Simulation summary

compound & space group & system & method & surface energy [J/m2] \\
\hline
BaAuTiTaO6 & F-43m & (210) surface & r2SCAN & 0.72 \\